{"compound": "Zr2CrAu intermetallic", "space_group": "#225", "system": "on the lattice of Zr2MoAu", "method": "r²SCAN", "avg. NN distance rNN [angstrom]": 2.915, "mean bond length between the Cr site and its 8 nearest neighbours [angstrom]": 2.915}
{"compound": "GeTiO4", "space_group": "#65", "system": "on the lattice of GeSiO4", "method": "r²SCAN", "avg. NN distance rNN [angstrom]": 1.817, "mean bond length between the Ti site and its 6 nearest neighbours [angstrom]": 1.864}
{"compound": "Y6MoO12", "space_group": "R-3", "system": "+3% uniaxial strain along [11-20], other dimensions held", "method": "r²SCAN", "avg. NN distance rNN [angstrom]": 2.110, "shortest O nearest-neighbour distance [angstrom]": 1.931, "longest O bond length in the first coordination shell [angstrom]": 2.310}
{"compound": "TaPdTe3S", "space_group": "#8", "system": "on the lattice of PtPdTe3S", "method": "rVV10", "avg. NN distance rNN [angstrom]": 2.719, "mean bond length between the Ta site and its 6 nearest neighbours [angstrom]": 2.848}
{"compound": "SnVS3Se", "space_group": "#156", "system": "on the lattice of SnTaS3Se", "method": "r2SCAN+rVV10", "avg. NN distance rNN [angstrom]": 2.509, "mean bond length between the V site and its 6 nearest neighbours [angstrom]": 2.435}
{"compound": "ordered Mg0.5Hg0.5S", "space_group": "#115", "system": "-3% uniaxial strain along [100], other dimensions held", "method": "r²SCAN", "avg. NN distance rNN [angstrom]": 2.452, "shortest S nearest-neighbour distance [angstrom]": 2.419, "longest S bond length in the first coordination shell [angstrom]": 2.548}
{"compound": "hexagonal-diamond Ge", "space_group": "P63/mmc", "system": "+2% uniaxial strain along [1-100], other dimensions held", "method": "r²SCAN", "avg. NN distance rNN [angstrom]": 2.467, "shortest Ge nearest-neighbour distance [angstrom]": 2.467, "longest Ge bond length in the first coordination shell [angstrom]": 2.480}
{"compound": "NdHI2", "space_group": "#194", "system": "on the lattice of LaHI2", "method": "rVV10", "avg. NN distance rNN [angstrom]": 2.854, "mean bond length between the Nd site and its 3 nearest neighbours [angstrom]": 2.451}
{"compound": "ordered AlP0.4As0.2Sb0.4", "space_group": "#160", "system": "-3% biaxial strain in the (0001) plane, other dimensions held", "method": "r²SCAN", "avg. NN distance rNN [angstrom]": 2.426, "shortest Al nearest-neighbour distance [angstrom]": 2.347, "longest Al bond length in the first coordination shell [angstrom]": 2.622}
{"compound": "CsCd2", "space_group": "Imma", "method": "r²SCAN", "remark": "doubtful: two programs disagree under PBEsol", "avg. NN distance rNN [angstrom]": 3.297, "lattice parameter c [angstrom]": 8.809, "mean bond length between the Cd site and its 4 nearest neighbours [angstrom]": 3.152}
{"compound": "Mg3Hf5ZrIn3 intermetallic", "space_group": "#2", "method": "r²SCAN", "remark": "doubtful: the k-mesh, or the interpolation on it, may be too coarse", "avg. NN distance rNN [angstrom]": 3.078, "cell parameter a [angstrom]": 6.194, "lattice constant b [angstrom]": 6.246}
{"compound": "AlBN2", "space_group": "#26", "system": "-3.6% biaxial strain in the (100) plane, other dimensions held", "method": "r²SCAN", "avg. NN distance rNN [angstrom]": 1.620, "shortest B nearest-neighbour distance [angstrom]": 1.514, "longest B bond length in the first coordination shell [angstrom]": 1.658}
{"compound": "V4CN", "space_group": "#164", "system": "on the lattice of Ta4CN", "method": "r²SCAN", "avg. NN distance rNN [angstrom]": 2.085, "mean bond length between the V site and its 3 nearest neighbours [angstrom]": 2.085}
{"compound": "ordered Ba1.5Sr0.5PbS4", "space_group": "#5", "system": "on the lattice of Ba3SrSn2S8", "method": "r²SCAN", "avg. NN distance rNN [angstrom]": 2.651, "mean bond length between the Pb site and its 4 nearest neighbours [angstrom]": 2.509}
{"compound": "PbCd3Se3Te", "space_group": "#25", "system": "+3% biaxial strain in the (010) plane, other dimensions held", "method": "r²SCAN", "avg. NN distance rNN [angstrom]": 2.765, "shortest Se nearest-neighbour distance [angstrom]": 2.695, "longest Se bond length in the first coordination shell [angstrom]": 3.038}
{"compound": "K5H4Br", "space_group": "#71", "system": "on the lattice of K5H4Cl", "method": "r²SCAN", "avg. NN distance rNN [angstrom]": 2.808, "mean bond length between the Br site and its 6 nearest neighbours [angstrom]": 3.106}